Q: What does r2SCAN+rVV10, from the optical spectrum give for KAcThTe4S2 (I4mm)?
A: The conduction-electron plasma energy is 5.42 eV.

Q: What does PBEsol, from the optical spectrum give for YMg2Ru2 (I4/mmm) (wavelength: 633, thickness: 10)?
A: The conduction-electron plasma energy is 4.40 eV.

Task: estimate the r2SCAN, from the optical spectrum result for Sr4Pt3 (P4/mmm, tetragonal).
Answer: conduction-electron plasma energy 2.16 eV

Task: estimate the r2SCAN, from the optical spectrum result for NbRhB (Pnma, orthorhombic).
Answer: conduction-electron plasma energy 4.13 eV

Task: estimate the r2SCAN, from the optical spectrum result for Ca2Al3Si4 (Cmc21, orthorhombic).
Answer: conduction-electron plasma energy 3.86 eV

Task: estimate the PBE, from the optical spectrum result for ScAu2 (I4/mmm) (wavelength: 633, thickness: 10).
Answer: conduction-electron plasma energy 4.47 eV

Q: What does PBE, from the optical spectrum give for Li2BaBi2 (I4/mmm) (wavelength: 633, thickness: 10)?
A: The conduction-electron plasma energy is 4.13 eV.

Task: estimate the PBEsol, from the optical spectrum result for LiSrBi2Br (P4/nmm, tetragonal) (wavelength: 633, thickness: 10).
Answer: conduction-electron plasma energy 6.12 eV

Task: estimate the PBEsol, from the optical spectrum result for SrTl7 (Fm-3m, cubic) (wavelength: 532, thickness: 10).
Answer: conduction-electron plasma energy 6.34 eV

Q: What does r2SCAN+rVV10, from the optical spectrum give for YBiSe (P4/nmm, tetragonal) (wavelength: 633, thickness: 10)?
A: The conduction-electron plasma energy is 4.90 eV.

Q: What does r2SCAN+rVV10, from the optical spectrum give for ordered Hf1.5Ti0.5NCl2 (P3m1, trigonal)?
A: The conduction-electron plasma energy is 4.13 eV.

Task: estimate the r2SCAN+rVV10, from the optical spectrum result for Sc2PbTe (P-6m2, hexagonal) (wavelength: 633, thickness: 10).
Answer: conduction-electron plasma energy 2.44 eV

Task: estimate the r2SCAN+rVV10, from the optical spectrum result for PdTeI (P42/mmc, tetragonal).
Answer: conduction-electron plasma energy 4.01 eV

Task: estimate the r2SCAN, from the optical spectrum result for SrAgO2 (P4/mmm, tetragonal).
Answer: conduction-electron plasma energy 4.55 eV

Q: What does r2SCAN, from the optical spectrum give for LuNiSi2 (Cmcm, orthorhombic)?
A: The conduction-electron plasma energy is 4.95 eV.

Task: estimate the r2SCAN, from the optical spectrum result for ordered AuGa0.5Al1.5 (P-4m2, tetragonal).
Answer: conduction-electron plasma energy 7.66 eV

Task: estimate the r2SCAN+rVV10, from the optical spectrum result for BaCuSi (P63/mmc, hexagonal).
Answer: conduction-electron plasma energy 4.51 eV

Q: What does r2SCAN, from the optical spectrum give for CaAu (Pnma, orthorhombic)?
A: The conduction-electron plasma energy is 4.15 eV.

Q: What does PBEsol, from the optical spectrum give for Li2Hg2Al (I4mm, tetragonal) (wavelength: 350, thickness: 10)?
A: The conduction-electron plasma energy is 6.83 eV.

Q: What does r2SCAN, from the optical spectrum give for Mg3NiPt2Sn3 (P3m1, trigonal)?
A: The conduction-electron plasma energy is 4.79 eV.

Task: estimate the r2SCAN, from the optical spectrum result for ScMgPt2 (Fm-3m, cubic).
Answer: conduction-electron plasma energy 7.57 eV

Q: What does r2SCAN, from the optical spectrum give for ZnC2 (P-3m1) (wavelength: 633, thickness: 10)?
A: The conduction-electron plasma energy is 5.18 eV.

Q: What does r2SCAN, from the optical spectrum give for TaNb2O3 (P4/mmm) (wavelength: 633, thickness: 10)?
A: The conduction-electron plasma energy is 5.32 eV.

Task: estimate the PBE, from the optical spectrum result for Li2Mg2In (R-3m, rhombohedral) (wavelength: 250, thickness: 10).
Answer: conduction-electron plasma energy 5.13 eV

Task: estimate the r2SCAN, from the optical spectrum result for LiAgSb (F-43m, cubic).
Answer: conduction-electron plasma energy 6.13 eV

Q: What does r2SCAN+rVV10, from the optical spectrum give for CaTh2S3 (I4/mmm, tetragonal)?
A: The conduction-electron plasma energy is 4.66 eV.

Task: estimate the r2SCAN, from the optical spectrum result for BaMg3Cd2 (P6/mmm, hexagonal).
Answer: conduction-electron plasma energy 4.81 eV

Task: estimate the PBEsol, from the optical spectrum result for SrIn4 (I4/mmm) (wavelength: 300, thickness: 10).
Answer: conduction-electron plasma energy 4.29 eV

Q: What does r2SCAN, from the optical spectrum give for Ba4Ge (Pm-3m, cubic)?
A: The conduction-electron plasma energy is 1.29 eV.

Q: What does r2SCAN, from the optical spectrum give for Pd2AlI (I4/mmm, tetragonal)?
A: The conduction-electron plasma energy is 2.93 eV.

Q: What does PBEsol, from the optical spectrum give for CaTe3 (P4/mmm) (wavelength: 633, thickness: 10)?
A: The conduction-electron plasma energy is 7.61 eV.

Q: What does r2SCAN, from the optical spectrum give for NaIrO3 (Cmcm)?
A: The conduction-electron plasma energy is 3.08 eV.